Calculated properties

Compound & Functional & Remark & Distance to the nearest Rh atom (at the easiest hop's saddle) [Å] & Height above the clean surface's outermost atom (at the easiest hop's saddle) [Å] & Bader charge (at the easiest hop's saddle) [e] & Magnitude of its Hirshfeld spin moment (at the easiest hop's saddle) [μB] \\
\hline
individual Zr atom on the (100) surface of Rh & r²SCAN+rVV10 & the program warned about an electronic state & 2.29 & 1.81 & 1.33 & 0.00 \\